Simulation summary

BaIn2Pb2 in C2/m by DFT-r2SCAN → total magnetic moment per atom 0.00 μB per atom
Ba2HgO3 in Immm by DFT-HSE06 → theoretical min. direct gap 1.15 eV
Zr2SiSb3 in P4/nmm by r²SCAN+rVV10 → total magnetic moment per atom 0.00 μB per atom
Ag3Sn in P6_3/mmc by DFT-r2SCAN → ΔH_f 0.02 eV/atom [measured: Ag3Sn (Pmmn): formation enthalpy -16.8 kJ/mol (298 K)]
Zr3Mo3As2P in P-62m by DFT-PBE → total magnetic moment per atom 0.00 μB per atom
KBF4 (potassium tetrafluoroborate) in I-42m by DFT-r2SCAN → elastic shear modulus 6.9 GPa, tensile modulus 18.4 GPa
MgCd(CO3)2 in P-1, temperature: 300 by Boltzmann equation in r²SCAN → orientationally averaged κ_lat at 300 K from r2SCAN 3.08 W/mK, lowest principal lattice thermal conductivity at 300 K from the phonon Boltzmann equation with r2SCAN force constants 2.41 W/mK, lattice thermal conductivity anisotropy ratio κ_max/κ_min at 300 K (BTE, r2SCAN) 1.53, mean relative phonon linewidth at 300 K (r2SCAN) 1.9 %, coherence fraction κ_C/(κ_P + κ_C) at 300 K from r2SCAN BTE calculations 16 %
TeCl4 in Fdd2 by DD-r²SCANH with spin-orbit coupling → theoretical VBM–CBM gap 3.63 eV
CePdCdIn in F-43m by DFT-PBE → ρ 8.73 g cm⁻³, formation energy ΔE_cp relative to the most competing phases 102 meV atom⁻¹, cohesion energy 3.24 eV/atom, total DOS at the Fermi energy 1.57 per eV per atom
Rb2HgF4 in Fd-3m by DFT-r2SCAN → ΔH_f -2.28 eV/atom
marcasite iron ditelluride by DFT-r2SCAN → ΔH_f -0.07 eV/atom [measured: formation enthalpy -17.3 kcal/mol (ε, 298 K)]
KNa4Cl5 in I4/m by DFT-r2SCAN → average volume per atom 24.0 Å^3/atom
KAgBr2 in R-3m by DFT-r2SCAN → total magnetic moment per atom 0.00 μB per atom
TaIr in Pmma by DFT-r2SCAN → bandwidth of hyperbolic dispersion 0.00 eV, C* 1, L* value 77, a* (redness/greenness) 0.00, b* 0.00, lowest of the three principal plasma energies 4.47 eV
Li2MgCd in Fm-3m by DFT-r2SCAN → ρ_ph(300 K) along the best-conducting direction (r2SCAN) 8.09 uOhm cm, resistivity anisotropy ρ_max/ρ_min (r2SCAN) 1, phonon contribution to the resistivity at 77 K (Ziman formula, r2SCAN meta-GGA) 1.33 uOhm cm, temperature coefficient of the phonon-limited resistivity at 300 K in r2SCAN 0.37 % per K, Drude relaxation time at 300 K (r2SCAN) 11.0 fs, ħω_p (r²SCAN) 7.42 eV
ZnCl2 (zinc chloride) in P3_121, anion: Cl by r²SCAN+rVV10 → hydrolysis energy (forming HCl) 0.22 eV per H₂O